Within DD-PBE0 on HSE06 geometries, the La_Al–Vac_O complex in sapphire (Al2O3) (charge +1, spin 1/2, about C1 symmetry, nucleus: O with 4 Al at 1.92 to 2.00 Å, 4.25 Å from the atom with the most spin) is found to have an a_iso(¹⁷O) of -17.7 MHz, a ¹⁷O dipolar hyperfine coupling T (A∥ = a_iso + 2T) of -2.87 MHz, a ¹⁷O quadrupole coupling constant of 2.94 MHz and a ∫(ρ↑ − ρ↓) dV over the atom's Voronoi cell of 0.023 electrons.
the reaction Si2Cl6* → 2 SiCl3* on Si-terminated NiSi2(111) precovered with 7.8 Cl per nm² (1.15 nm² cell) was studied in harmonic transition-state theory on RPBE//rev-vdW-DF2 (remark: only an estimate, as no saddle converged; may be too fast, as any rise to the separated fragments isn't counted), where its log10 of the reactive uptake coefficient at 300 °C, excluding site blocking by the layer equals -28.6.
The band of the O-H stretch of OH bonded to Si (one mode per cell) at the reacting site after the step O-H* + SiMe3(OEt) → O-SiMe2(OEt)* + CH4 on α-cristobalite SiO2(101) with 4.9 single silanols per nm² (1.6 nm² cell) was studied in r2SCAN+rVV10 (remark: not checked against measurements; the product may have lower forms), where its IR intensity per cell with the field normal to the surface equals 2.6 km/mol.
Within harmonic transition-state theory on RPBE//rev-vdW-DF2, the reaction Al(N(CH3)2)3I* → Al(N(CH3)2)2I* + N(CH3)2* on Al/Cu-terminated η2-CuAl(001) (axes b < c < a) (remark: DFT didn't follow the whole path) is found to have a log10 kf(200 °C) in s⁻¹ of 6.7, a log10 kf(300 °C) in s⁻¹ of 7.8, a log10 kf(400 °C) in s⁻¹ of 8.7 and a log10 of the site-normalized backward rate constant in s⁻¹ at unit coverages, 300 °C of 1.9.
Within HSE06, the Sc_Al–Zr_Al complex in wurtzite AlN (space group P63mc) (charge 0, spin 1/2, about C1 symmetry, nucleus: N with 2 Al at 1.83 to 1.84 Å, 1 Zr at 2.04 Å and 1 Sc at 2.06 Å, 2.04 Å from the atom with the most spin) is found to have a nitrogen-14 hyperfine interaction tensor eigenvalue closest to zero of 2.79 MHz, a ¹⁴N HFC principal value Aii (second largest in magnitude) of -2.83 MHz, a largest-magnitude principal component of the nitrogen-14 hyperfine interaction of -3.32 MHz and a core-polarization correction to the ¹⁴N Fermi-contact hyperfine coupling of -0.64 MHz.
Within rev-vdW-DF2, the reaction SiH* → H* + Si* on Si-terminated Mo3Si(110) precovered with 8.9 C per nm² (supercell area of 1.35 nm²) (remark: the barrier may be far too high, as the path may not begin at the reactant's lowest pose; the surface itself rearranges; the layer rearranges into a higher form than its reference, and a lower one may exist; may include a further rebuilding of the surface) is found to have a dTS(Si-H), breaking bond of 2.17 Å, an abs(ν_imag) at the TS, rigid slab of 214 cm^-1, a net atomic Bader charges summed over the adsorbate in the transition state of -0.20 e and a ZPE difference between transition state and initial state of -0.06 eV.
the reaction Si3H8* → SiH3SiH2* + SiH3* on Si-terminated PtSi(011) (axes b < a < c) precovered with 15.8 Si per nm² (supercell area of 1.58 nm²) was studied in rev-vdW-DF2 (remark: this method missed its lab check on clean surfaces' barriers; the search may have missed a lower arrangement of the layer), where its transition-state energy relative to the adsorbed reactant equals 1.00 eV and its saddle-point energy with respect to the gaseous reactant equals 0.44 eV.
Randomly placed Ti atoms on Al sites in IrAl (space group Pm-3m) (6.1 per 100 lattice sites, or 12% of the Al sites) was studied in PBEsol (remark: a cell changed shape, which a film might not allow), where its typical spacing from one titanium atom to the closest other titanium atom equals 3.54 Å, its typical shortest Ti–Al distance for each Ti atom equals 2.93 Å, its typical shortest Ti–Ir distance for each Ti atom equals 2.60 Å, its typical spacing from one aluminum atom to the closest other aluminum atom equals 2.93 Å, its typical shortest Al–Ir distance for each Al atom equals 2.59 Å and its typical spacing from one iridium atom to the closest other iridium atom equals 2.93 Å.
the gas-phase dissociation Ti(NMe2)(OH)2⁺ → Ti(OH)2 + NMe2⁺ (rearranged) was studied in ωB97M-V//ωB97X-D3(BJ) (remark: not checked against measurements), where its dissociation energy (T = 0 K) equals 2.58 eV.
Within PBEsol (partly with r2SCAN force constants) + T-matrix and Boltzmann transport, the Er_Zn defect in ZnInGaO4 (space group R3m) (ordered host, 1×10²⁰ defects per cm³ in charge state +1, excluding free-carrier scattering) (remark: the same calculation in r2SCAN missed its lab check on dopants that give free carriers; the real, disordered material conducts heat much less well) is found to have an average phonon-defect scattering rate at 1.5 THz due to the mass difference only of 2.9 ns⁻¹.
The band of the scissor of NH2 bonded to Si (2 modes per cell) at the reacting site before the step N-H* + Hf(NEtMe)4 → N-Hf(NEtMe)3* + HNEtMe on (2×1)-reconstructed Si(100) surface with each dimer capped by one NH2 and one H and all NH2 on the same side of the row (1.2 nm² surface cell) was studied in PBEsol (remark: not checked against measurements), where its IR intensity per cell with the field normal to the surface equals 18 km/mol.
The band of the skeletal bend at Ru bonded to C and 9 Ru (mixed with the skeletal bend at CH2 bonded to C and three Ru; antisymmetric Ru-C stretch of CH2 bonded to C and three Ru; one mode per cell) at the reacting site before the step ZnEt* → Zn* + Et* (earlier: ZnEt2 dissociates at its bond to Et) on pristine Ru(0001) slab (1.0 nm² surface cell) was studied in rev-vdW-DF2 (remark: not checked against measurements), where its IR intensity per cell with the field normal to the surface equals 0.0 km/mol.